Al₂O₁₁SiSn₃ in P1 was studied in rigid-ion Morse (force field) (remark: doubtful: it includes the strain energy of another functional's geometry), where its excess enthalpy over a mechanical mixture of P-1 Al₂Si₄O₁₁ and P-1 Al₂Sn₄O₁₁ equals 440.2 meV per atom.